r²SCAN+rVV10 predicts that Fe_i in 2H-tungsten diselenide has a distance from the Fe atom to its nearest neighbour, Se (charge +1) of 2.28 Å and a distance from the Fe atom to its nearest neighbour, Se (charge -1) of 2.22 Å.